DFT results

* AcNi2As2 in Pnma, #62: r²SCAN net magnetic moment 0.0 μB/atom
* Ba3MgO4 in R-3c, #167: r²SCAN net magnetic moment 0.0 μB/atom
* Hf3Os2Bi2 in I4/mmm, #139: r²SCAN net magnetic moment 0.0 μB/atom
* Cs5RbPtTe2 in Pm, #6: r²SCAN+rVV10 net magnetic moment 0.0 μB/atom
* Li2YBiTe in R-3m: r²SCAN+D4 net magnetic moment 0.0 μB/atom
* Ba8Ti4O15(O2) in P1, #1: r²SCAN net magnetic moment 0.0 μB/atom
* Pd9B2 in P-31m, #162: r²SCAN net magnetic moment 0.0 μB/atom
* BaYSnP3 in Pnma, #62: r²SCAN+rVV10 net magnetic moment 0.0 μB/atom
* Zn11Ni9Al2O22(OH)2 in C2/m: r²SCAN+U net magnetic moment 0.0 μB/atom
* Sr3SnSeS3 in R3m, #160: r²SCAN net magnetic moment 0.0 μB/atom
* Fe2Ni3Al in P4/mmm, #123: r²SCAN net magnetic moment 1.2 μB/atom
* Rh2Ir5Sn6Po2 in P-3m1, #164: r²SCAN net magnetic moment 0.0 μB/atom
* NaMg2Al2SbTe4 in Cm, #8: r²SCAN+rVV10 net magnetic moment 0.0 μB/atom
* PdRhO4 in P2/m: r²SCAN (remark: the magnetic order is undecided) net magnetic moment 0.2 μB/atom
* La2RuRhGe2 in P-4m2, #115: GGA-PBEsol net magnetic moment 0.0 μB/atom
* W7N8 in Ama2, #40: r²SCAN net magnetic moment 0.0 μB/atom
* CuBe2AlO4 in P-3m1, #164: r²SCAN+U net magnetic moment 0.0 μB/atom
* BaSi2O2N2 in P21/c, #14: r²SCAN net magnetic moment 0.0 μB/atom
* BeWH4CO4 in F-43m, #216: r²SCAN+rVV10 net magnetic moment 0.0 μB/atom
* Sn3WO6 in C2/c, #15: GGA-PBEsol net magnetic moment 0.0 μB/atom
* PbZn6In8Se20 in I-4: r²SCAN+rVV10 net magnetic moment 0.0 μB/atom
* Ba4Zn5As4O3 in Pmna, #53: r²SCAN+rVV10 net magnetic moment 0.0 μB/atom
* BiZnReO7 in P-3, #147: r²SCAN+rVV10 net magnetic moment 0.0 μB/atom
* LiZnGeVN4 in I-4: r²SCAN+rVV10 net magnetic moment 0.0 μB/atom